Within SevenNet-0 (machine-learned potential), Sc<sub>4</sub>BSb<sub>2</sub> (space group I4/mmm) is found to have a bulk modulus of 74 GPa. Within DFT-r2SCAN, Al<sub>5</sub>PtPd<sub>2</sub> (space group I4/mmm) (same cell size and shape as Al<sub>5</sub>PtNi<sub>2</sub>) is found to have a bulk modulus of 234 GPa. Nb<sub>4</sub>MnRu (space group Pmmn) was studied in PET-OMat-S (machine-learned potential), where its bulk modulus equals 202 GPa. MgSbF<sub>5</sub> (space group P-1) (same cell size and shape as MgAuF<sub>5</sub>) was studied in DFT-PBEsol, where its bulk modulus equals 33 GPa. Ga<sub>3</sub>AsBi<sub>2</sub> (space group P4/mmm) was studied in DFT-HSE06, where its bulk modulus equals 50 GPa. Lu<sub>4</sub>Pd<sub>5</sub>In (space group P4/mmm) (same cell size and shape as Sc<sub>4</sub>Pd<sub>5</sub>In) was studied in DFT-r2SCAN, where its bulk modulus equals 166 GPa. Within DFT-PBEsol, SrMgO<sub>4</sub> (space group C2) is found to have a bulk modulus of 102 GPa. Within DFT-PBEsol, FeCo<sub>2</sub>Al<sub>3</sub> (space group I4/mmm) is found to have a bulk modulus of 195 GPa. Within DFT-PBEsol, TiSe (space group P-6m2) (same cell size and shape as ZrSe) is found to have a bulk modulus of 56 GPa. Sc<sub>2</sub>Zr<sub>6</sub>AsP<sub>3</sub> (space group Amm2) was studied in PET-OMAD-S (machine-learned potential), where its bulk modulus equals 123 GPa. NaBeAs (space group P4/nmm) was studied in SevenNet-0 (machine-learned potential), where its bulk modulus equals 53 GPa. Sc<sub>2</sub>Ni<sub>2</sub>Se<sub>7</sub> (space group Fd-3m) was studied in PET-OMAD-S (machine-learned potential), where its bulk modulus equals 90 GPa. Within MACE-MPA-0 (machine-learned potential), BaPbSn<sub>2</sub>O<sub>6</sub> (space group P4/mmm) is found to have a bulk modulus of 137 GPa. alpha-cristobalite GeO<sub>2</sub> was studied in DFT-r2SCAN, where its bulk modulus equals 20 GPa. Experimentally, GeO2 (rutile, P42/mnm) has a bulk modulus of 257.6 GPa (ultrasonics). Within SevenNet-l3i5 (machine-learned potential), Y<sub>2</sub>NOCl (space group P3m1) is found to have a bulk modulus of 79 GPa. Ti<sub>3</sub>NbFe<sub>2</sub> (space group P4/mmm) was studied in DFT-PBEsol, where its bulk modulus equals 181 GPa. Within DFT-PBEsol, Ru<sub>3</sub>Ga<sub>2</sub>B<sub>2</sub> (space group Cmmm) (same cell size and shape as Ru<sub>3</sub>Al<sub>2</sub>B<sub>2</sub>) is found to have a bulk modulus of 265 GPa. Sc<sub>4</sub>GaC<sub>2</sub>Pb (space group P-6m2) was studied in DFT-r2SCAN, where its bulk modulus equals 95 GPa. TiTaNb (space group P3m1) was studied in DFT-r2SCAN, where its bulk modulus equals 162 GPa. Mn2Co4SiGe (space group P4/mmm) was studied in DFT-PBEsol, where its bulk modulus equals 236 GPa. Within DFT-r2SCAN, CdZn3S2Se2 (space group Pmm2) is found to have a bulk modulus of 67 GPa. Within PET-OMat-S (machine-learned potential), Ir7RhNi2 (space group P3m1) is found to have a bulk modulus of 294 GPa. Within PET-OMAD-S (machine-learned potential), LiSc2CSn (space group P4/mmm) is found to have a bulk modulus of 83 GPa. Within DFT-r2SCAN, Al<sub>3</sub>S<sub>2</sub> (space group R-3m) is found to have a bulk modulus of 73 GPa. Lu<sub>2</sub>Zr<sub>2</sub>S<sub>7</sub> (space group Fd-3m) was studied in SevenNet-0 (machine-learned potential), where its bulk modulus equals 83 GPa. Within PET-OMat-S (machine-learned potential), Mn<sub>5</sub>MoSi<sub>2</sub> (space group P-4m2) is found to have a bulk modulus of 210 GPa. Within DFT-HSE06, Al3B3P4As2 (space group P3m1) is found to have a bulk modulus of 107 GPa. Cd<sub>3</sub>ZnS<sub>2</sub>Te<sub>2</sub> (space group Pm) was studied in Stillinger-Weber (force field), where its bulk modulus equals 57 GPa. ZrAu<sub>2</sub>Al (space group Fm-3m) was studied in DFT-r2SCAN, where its bulk modulus equals 150 GPa. Ta<sub>3</sub>Mn<sub>8</sub>Cd (space group P3m1) was studied in MACE-MPA-0 (machine-learned potential), where its bulk modulus equals 196 GPa. Cd<sub>4</sub>SnO<sub>5</sub> (space group I4/mmm) was studied in MACE-MPA-0 (machine-learned potential), where its bulk modulus equals 107 GPa. V5Pb (space group Cmmm) was studied in DFT-r2SCAN, where its bulk modulus equals 170 GPa.